DFT results

When HfCl4 adsorbed on a full inhibitor layer of imidazole (bound by imidazole → C3H3N2* + ½ H2; 6.1 per nm²), less one molecule per cell, on clean Cu(111) surface (1.48 nm² cell) is calculated with optB88-vdW//r2SCAN+rVV10 (remark: not checked against measurements), the molecular adsorption energy, E(surface + molecule) − E(surface) − E(molecule) is -0.93 eV.

We ran transition-state theory on HSE06-D3(BJ)//r2SCAN+rVV10 on the reaction C4H11O2Si* + H2 → C4H12O2Si + H* at a full inhibitor layer of butyltrihydroxysilane (bound by Si(nBu)(OH)3 + H* → SiC4H11O2* + H2O; 2.8 per nm²) on a-SiO2 with an OH site density of 4.1 sites/nm² (1.45 nm² cell, gas at 10 Pa) (remark: r2SCAN+rVV10 missed its lab check on layers' densities and losses; one patch of a glass that a learned potential made; the slab has a lower form) and found that its log₁₀ of the net reaction rate per surface site (s⁻¹) at 150 °C, side reactions ignored is -28.1, its log₁₀ of the net reaction rate per surface site (s⁻¹) at 250 °C, side reactions ignored is -22.2, its log₁₀ of the net reaction rate per surface site (s⁻¹) at 350 °C, side reactions ignored is -18.2 and its log₁₀ of the net reaction rate per surface site (s⁻¹) at 450 °C, side reactions ignored is -15.3.

When the reaction [C2H3O2]* + Hf(NO3)4 → NO3* + [C2H3O2]Hf(NO3)3* at a full inhibitor layer of acetic acid (bound by AcOH + OH* → C2H3O2* + H2O; 6.7 per nm²), less one molecule per cell, on a-HfO2 with an OH site density of 6.7 sites/nm² (1.19 nm² cell, gas at 10 Pa) is calculated with transition-state theory on ωB97M-V//r2SCAN+rVV10 (remark: not checked against measurements; from a constrained structure, not a true saddle; one patch of a glass that a learned potential made; with estimated vibrations), the log10 of the first-order rate constant for reaction of the adsorbed species, in s⁻¹, at 250 °C is -2.5.

We ran transition-state theory on r2SCAN+rVV10 on the reaction C8H10N* + H2O → PhNMe2 + OH* at a full inhibitor layer of N,N-dimethylaniline (bound by PhNMe2 → C8H10N* + ½ H2; 1.9 per nm²) on clean Ru(0001) surface (1.57 nm² cell, gas at 10 Pa) (remark: this method missed its lab check on layers' densities and losses; a higher saddle may lie on the way) and found that its activation energy of the reaction from the adsorbed state, from the local Arrhenius slope at 250 °C is 0.89 eV, its base-10 logarithm of the Arrhenius A factor for reaction from the adsorbed precursor state in s⁻¹ at 250 °C is 10.4, its log10 of the first-order rate constant for reaction of the adsorbed species, in s⁻¹, at 250 °C is 1.8, its log10 of the backward rate constant (s⁻¹) at 250 °C is 2.6 and its log10 of the reaction probability at 250 °C is -11.3.

When the reaction MoCl5 → MoCl4* + Cl* at a full inhibitor layer of (dimethylamino)trimethylsilane (bound by SiMe3(NMe2) → SiC3H9* + C2H6N*; 1.2 per nm²) on (110)-oriented W with a (2×1) superstructure of O in threefold hollows (one O per two surface W atoms) (1.70 nm² cell, gas at 10 Pa) is calculated with transition-state theory on optB88-vdW//r2SCAN+rVV10 (remark: not checked against measurements; with estimated vibrations), the log10(r_fwd / s⁻¹) per site at 400 °C, reverse reaction neglected is 4.1.

We ran transition-state theory on rev-vdW-DF2//r2SCAN+rVV10 on tris(methylcyclopentadienyl)yttrium adsorbed on a full inhibitor layer of butanethiol (bound by BuSH → C4H9S* + ½ H2; 5.6 per nm²) on bare (100) face of TiN (1.78 nm² cell, gas at 10 Pa) (remark: not checked against measurements; its electronic state is in doubt; the reference layer relaxed to a lower form; with estimated vibrations) and found that its log10 of the equilibrium fractional coverage by the intact molecule at 250 °C, ignoring reactions is -10.6.

We ran r2SCAN+rVV10 on the reaction Ru(tmm)(CO)3 → Ru(tmm)(CO)2* + CO (Ru(tmm)(CO)3 = tricarbonyl(trimethylenemethane)ruthenium) at a full inhibitor layer of phenol (bound by phenol → C6H5O* + H*; 1.7 per nm²), less one molecule per cell, on amorphous Si3N4 with 4.3 NH2 and 4.3 NH per nm² (1.16 nm² cell) (remark: not checked against measurements; its edge-sharing tetrahedra may be unusually reactive; one patch of a glass that a learned potential made; the slab has a lower form) and found that its ΔE_rxn (separated reactants → adsorbed products) is 0.19 eV and its overall reaction energy, separated reactants to separated products is 0.44 eV.